Calculated properties

Calculations on Rh(acac)3 adsorbed on Rh(111) precovered with 1.3 acac per nm² (1.57 nm² cell, acac: acetylacetonate) with r2SCAN+rVV10//rev-vdW-DF2 (remark: the same calculation in rev-vdW-DF2 missed its lab check on clean surfaces; the slab's lower magnetic state isn't used) yield an adsorption energy ΔE$_{ads}$ (exothermic negative) of -2.57 eV and a change in adsorption energy relative to the clean surface (positive = weaker binding) of 0.70 eV. Calculations on polar orthorhombic ZrO$_{2}$ (space group 29) with cation-site Sr at 3.12% and compensating O vacancies on 1.56% of the O sublattice ((001) film at -3% biaxial strain, one quasi-random Zr31SrO63 cell, uniform polarization reversal with oxygen crossing the cation planes, through Pbcm) with LDA (remark: the same calculation in r2SCAN+rVV10 missed its lab check; real films switch at far lower fields) yield an intrinsic coercive field for forward switching, from the steepest slope of the energy path of 16.2 MV/cm and a theoretical intrinsic coercivity from the steepest slope of the polarization-reversal path, backward of 20.2 MV/cm. With ωB97M-V//ωB97X-D3(BJ), we obtain for the gas-phase dissociative ionization e⁻ + AlH2(OMe) → AlH(OMe)⁺ + H + 2 e⁻ (remark: not checked against measurements) a 0 K thermochemical threshold energy of 10.35 eV. Calculations on the dissociation of WH⁻ into W and H⁻ in the gas phase with ωB97M-V//ωB97X-D3(BJ) (remark: not checked against measurements; includes a large, rough spin-orbit shift; a ground state's spin is unsure) yield a ΔE of dissociation at 0 K of 3.10 eV. Calculations on the reaction Ru(EtCp)2 → C14H17Ru* + H* (by C-H scission, on the surface's metal atoms; Ru(EtCp)2 = bis(ethylcyclopentadienyl)ruthenium) at a full inhibitor layer of trimethoxy(propyl)silane (bound by Si(nPr)(OMe)3 → SiC5H13O2* + CH3O*; 1.7 per nm²), less one molecule per cell, on clean TiN(100) surface (1.78 nm² cell, gas at 10 Pa) with transition-state theory on r2SCAN+rVV10 (remark: not checked against measurements; a higher saddle may lie on the way; from a constrained structure, not a true saddle; its electronic state is in doubt; other bonds change too; with estimated vibrations) yield an Arrhenius E$_{a}$ of the reaction from the adsorbed state at 250 °C of 1.04 eV, a base-10 logarithm of the Arrhenius A factor for reaction from the adsorbed precursor state in s⁻¹ at 250 °C of 13.5, a log10[k(250 °C)/s⁻¹] for the adsorbed precursor state reacting of 3.5, a log10 of the backward rate constant (s⁻¹) at 250 °C of 13.0 and a log10 of the reaction probability at 250 °C of -5.7. Calculations on [Cr(C$_{6}$H$_{5}$N$_{3}$)(H$_{2}$O)$_{5}$]³⁺(aq) (octahedral, quartet, ligand bound by 1 ring N, protonated at ring N; ligand, in any protonation state: benzotriazole) with ωB97M-V/SMD//B3LYP-D4 with 12 explicit outer waters yield a net intrinsic atomic orbital charge of the outer-sphere water molecules of 0.95 e. With r2SCAN, we obtain for an O atom (bonded to 4 In; 3.25 Å from the defect) at interstitial H (charge -1; as H on metal; nearest metals Zn at 1.7 Å, In at 2.0 Å, Zn at 2.7 Å, In at 2.8 Å and In at 3.2 Å) in a-In-Zn-O (cation ratio In:Zn = 2:1) (remark: such values missed their lab check; a learned potential made the glass; usually not the lowest form at this charge) an oxygen-17 quadrupolar coupling C_Q of 4.12 MHz and a η (EFG) of 0.40. With optB88-vdW//rev-vdW-DF2, we obtain for CH$_{3}$C(CH)CH$_{2}$/IrAl(110) with mixed Al/Ir termination (remark: the same calculation in rev-vdW-DF2 missed its lab check) a reaction energy of formation from gaseous CH$_{4}$ and gaseous H$_{2}$ of 3.22 eV. With PW6B95-D3(BJ)//ωB97X-D3(BJ), we obtain for vapor-phase SiF$_{2}$ insertion into a bond of MoOF$_{4}$ producing MoO(SiF$_{3}$)F$_{3}$ (remark: the same calculation in ωB97M-V missed its lab check on transition metals' reaction enthalpies) a ΔH of reaction at 298 K of -173.0 kJ mol⁻¹. Calculations on the gas-phase dissociative ionization e⁻ + IrH(chd) → Ir(chd)⁺ + H + 2 e⁻ (chd: 1,3-cyclohexadiene) with B2GP-PLYP-D3(BJ)//ωB97X-D3(BJ) (remark: not checked against measurements) yield a 0 K thermochemical threshold energy of 9.70 eV. Calculations on Ca2MgPd2 [Immm] with r2SCAN+SOC + Boltzmann transport (remark: the same calculation in r2SCAN missed its lab check) yield a phonon-limited electron mean free path at 295 K along the a axis, calculated as ρλ divided by the phonon-limited resistivity of 20.8 nm, an EMFP at 295 K, ∥ b (ρλ product / phonon-limited resistivity) of 18.8 nm, an electron mean free path in the c direction at 295 K, as the ρλ product over the electron-phonon resistivity of 19.6 nm, a current-weighted electron mean free path along the a axis at 295 K of 21.5 nm, a λ$_{e}$ along b (current-weighted, T = 295 K) of 19.9 nm and a λ$_{e}$ along c (current-weighted, T = 295 K) of 21.4 nm. With ωB97M-V//r2SCAN+rVV10, we obtain for the reaction Zn(C2H5)2(g) → ZnC2H5* + C2H5* (dissociative adsorption; ZnC2H5 goes to the P atom and C2H5 to the In atom) at two bonded surface atoms (bare In and bare P) on clean InP(111)A-(2×2) surface (1.80 nm² cell) (remark: r2SCAN+rVV10 missed its lab check on barriers) an energy barrier measured from the adsorbed state of 0.17 eV, an E$_{TS}$ relative to separated reactants of -0.60 eV, a reverse barrier height E$_{b}$,rev of 1.44 eV and an effective energy barrier (largest climb from any state to any later state on the path) of 0.17 eV. Calculations on F2 adsorbed on bare Ti(0001) (coverage 0.84 per nm², reacted: split into 2 × F (on Ti), 1 F-F bond opened) with rev-vdW-DF2 (remark: the program warned about an electronic state) yield a shortest adsorbate–surface F–Ti distance of 2.07 angstrom. Calculations on a Zn atom (bonded to 4 O at 1.90 to 2.00 Å) in amorphous InGaZnO_x (In/Ga/Zn molar ratio 3/1/2) (defect-free, quenched sample 7) with r2SCAN (remark: such values missed their lab check; a learned potential made the glass) yield a zinc-67 quadrupolar coupling C_Q of 16.3 MHz and a η (EFG) of 0.12. Calculations on the aqueous equilibrium [Ge(OH)5]⁻ + C6H6O2 ⇌ [Ge(C6H4O2)(OH)3]⁻ + 2 H2O (ligand, in any protonation state: catecholate) with DLPNO-CCSD(T)/CBS//B3LYP-D4 plus ωB97M-V/SMD solvation with no outer waters (remark: not checked against measurements, and ωB97M-V/SMD's mean absolute error on binding constants is 8.1 log units) yield a log K at 25 °C of 9.5. With r2SCAN with HSE06 band edges, we obtain for interstitial Ag in MgO [Fm-3m] (with the pure elements as reservoirs) (remark: a lower state may be missing; not checked against measurements) an energy of defect formation with the Fermi level at the gap centre of 9.91 eV and an equilibrium charge state for a mid-gap Fermi level of 1 e. Calculations on acac loss from adsorbed AlH(acac), giving AlH* + acac*, on Ru(0001) (acac: acetylacetonate) with RPBE//rev-vdW-DF2 yield an E$_{a}$ from the adsorbed reactant of 2.31 eV. Calculations on gaseous Mo(MeCp)(CO)2 (name: dicarbonyl(methylcyclopentadienyl)molybdenum) with ωB97M-V//ωB97X-D3(BJ) (remark: a ground state's spin is unsure; spin-contaminated) yield a cation relaxation energy (E$_{relaxed}$ − E$_{neutral}$ geometry) of -0.31 eV. With CCSD(T)//ωB97X-D3(BJ), we obtain for the gas-phase ion-pair formation e⁻ + CHCl2I → CCl2I⁺ + H⁻ + e⁻ (remark: not checked against measurements) a 0 K thermochemical threshold energy of 11.01 eV. Calculations on rhombohedral silver indium diselenide [R$\bar{3}$m, no. 166] (r2SCAN structure) with PBEsol (remark: it has a gap, or nearly one, in some functional, so may be no metal; the lattice has imaginary phonons at 295 K in one or more functionals) yield a Fermi velocity averaged over the Fermi surface of 4.68 ×10⁵ m/s. With LAK + defect scattering theory, we obtain for a substitutional Sb impurity (SbNb) in cubic niobium metal [Im$\bar{3}$m, no. 229] a dρ_0/dc (c → 0) of 6.26 μΩ cm per at.%. With HSE06 ΔSCF on r2SCAN+rVV10 geometries, we obtain for an N atom (in C6H18N3Zr; bonded to 2 C and Zr, and to Zr of the surface; N-C 1.46 to 1.47 Å, N-Zr 2.22 Å, N-surface Zr 2.37 Å) of reacted Zr(NMe2)4 (split into C6H18N3Zr (on O and Zr) and C2H6N (on Zr)) on clean ($\bar{1}$11) face of ZrO$_{2}$ in the monoclinic phase (coverage 0.75 per nm²) (remark: its lab check passed, but had no case like this; other products may be lower) a N 1s core ionization energy (relative to the vacuum level of the surface with no adsorbate, calibrated using one experimental peak) of 402.92 eV. Calculations on the second intermediate in the aqueous cleavage of the Ga-P bond of GaCl2(H2O)-PH2 (a cluster model of GaP) by H3PO4 (3 further explicit waters, etchant at 1 mol/L, a path on which the metal first binds the new group; at this point: with the bond whole and a new group other than water on the metal) with B3LYP-D4/C-PCM yield a Ga–P distance to the leaving group of 2.392 angstrom. With r2SCAN, we obtain for a Ga atom (neighbours O at 1.82, 1.86 and 1.88 Å; nearest metal In at 3.25 Å; 2.13 Å from the defect) with the most spin in its sphere at an O vacancy (charge +1; the missing O was bonded to 1 In and 2 Ga; nearest metals Ga at 2.1 Å, Ga at 2.5 Å, In at 2.6 Å, In at 3.3 Å and Ga at 3.3 Å) in a-In-Ga-O (cation ratio In:Ga = 2:1) (remark: a learned potential made the glass; it may ionize in a larger cell; this form is never the stable one in HSE06) a s contribution to the local spin moment in the PAW sphere of 0.114 electrons, a spin-up minus spin-down p occupancy of the atom's PAW sphere of 0.096 electrons and a n$_{d}$↑ − n$_{d}$↓ in the atom's PAW sphere of 0.000 electrons. With transition-state theory on ωB97M-V//r2SCAN+rVV10, we obtain for the reaction PH2(tBu) → PH(tBu)* + H* (PH2(tBu) = (tert-butyl)phosphine) on amorphous Al$_{2}$O$_{3}$ with 7.2 OH/nm² (1.11 nm² cell, gas at 10 Pa) (remark: r2SCAN+rVV10 missed its lab check on sticking probabilities; one patch of a glass that a learned potential made; the slab has a lower form; with estimated vibrations) a log10[k(250 °C)/s⁻¹] for the adsorbed precursor state reacting of -11.5. Calculations on the aqueous conversion of [Nb(SO4)(OH)3(H2O)2] (distorted octahedral, singlet, ligand bound by 1 sulfuryl O) to [NbO(SO4)(OH)(H2O)3] (octahedral, singlet, ligand bound by 1 sulfuryl O) (balanced by liquid water; ligand, in any protonation state: sulfate) with LC-ωPBE-D3(BJ)/SMD//B3LYP-D4 with no outer waters (remark: not checked against measurements) yield a ΔG° at 25 °C of 4.6 kJ mol⁻¹. Calculations on the reaction Si2H6(g) → Si2H5* + H* (dissociative adsorption) at the two atoms of one dimer (bare Si and bare Si) on clean Si(001)-(2×1) with a single substitutional Sn in the top layer, at the nearest equivalent site not directly bonded to the reaction site (2.36 nm² cell) with transition-state theory on rev-vdW-DF2//r2SCAN+rVV10 (remark: r2SCAN+rVV10 missed its lab check on barriers) yield a log10 of the rate constant in s⁻¹ from the adsorbed state at 800 °C of 10.2 and a log10 of the rate constant in s⁻¹ from the adsorbed state at 1000 °C of 10.4. Calculations on gaseous HfF3⁻ (singlet, anion of: hafnium trifluoride) with ωB97X-D3(BJ) yield a q$_{Hirshfeld}$(Hf) of 0.04 e and a net charge on each F atom from Hirshfeld population analysis of -0.35 e. Calculations on gaseous IrCp(CO)(NCMe) (name: (acetonitrile)(carbonyl)(cyclopentadienyl)iridium) with ωB97M-V without VV10//ωB97X-D3(BJ) (remark: not checked against measurements) yield a mean static electronic polarisability of 21.4 Å³. With a collision-limit estimate on PBE0-D3(BJ), we obtain for the gas-phase reaction SnI4 → SnI3 + I (remark: not checked against measurements) a log10(k∞,max/s⁻¹) at 200 °C of -6.0, a log10(k∞,max/s⁻¹) at 300 °C of -1.9 and a log10(k∞,max/s⁻¹) at 400 °C of 1.1. With CCSD(T)//ωB97X-D3(BJ), we obtain for the electron-capture-induced dissociation of vapor-phase Pd(OAc) into OAc and Pd⁻ (remark: not checked against measurements) a 0 K thermochemical threshold energy of 2.47 eV. With ωB97M-V//ωB97X-D3(BJ), we obtain for the gas-phase dissociation HfF2(NMe2)2⁻ → HfF2(NMe2)⁻ + NMe2 (remark: not checked against measurements; the ion is at best metastable; a dipole-bound anion wouldn't show in this basis) a ΔE of dissociation at 0 K of 3.13 eV.